DFT results

| Crystal | Space group | Method | B_0 [GPa] |
|---|---|---|---|
| SrPt | P63/mmc | DFT-r2SCAN | 62 |
| MnRh4CuIn2 | No. 123 | DFT-r2SCAN | 180 |
| La3Y2TaN6 | No. 12 | DFT-r2SCAN | 168 |
| C16H18CuO10 | No. 2 | r²SCAN+rVV10 | 19 |